First-principles data

With r2SCAN+rVV10, we obtain for In8WSSe6 (P3m1) (at 1 GPa) a volume of 27.2 Å³ per atom.

With GGA-PBEsol, we obtain for tungsten trioxide (Pm-3m) (+1% biaxial strain in the (001) plane) an energy relative to the unstrained cell of 5.327 meV/atom and a mean in-plane stress, positive in tension of 6.458 GPa.

With PBE0@PBE, we obtain for GaAlInN3 (P3m1) a calculated band gap of 3.34 eV.

Calculations on HfZrGe2 (P4/mmm) with SevenNet-0 (machine-learned potential) yield a shear modulus (Hill average) of 30.96 GPa, a Young's modulus (Hill average) of 84.65 GPa, an elastic constant C11 of 147.0 GPa, an elastic constant C12 of 122.9 GPa, an elastic constant C13 of 46.78 GPa and an elastic constant C33 of 228.1 GPa.

Calculations on a sheet of Bi3P4 (on the lattice of Bi3Se4) with LDA yield a work function of 5.70 eV.

With GGA-PBEsol, we obtain for Na3Co3GeO8 (P2/m) a volume of 10.0 Å³ per atom.

Calculations on rutile-type silica (+1.2% shear strain between [001] and [100]) with non-SCC DFTB (tight binding) yield an energy relative to the unstrained cell of 0.947 meV/atom and a shear stress of 3.379 GPa.

Calculations on AlGaP2 (P4/mmm) with PBE+D3 yield a bulk modulus of 98 GPa.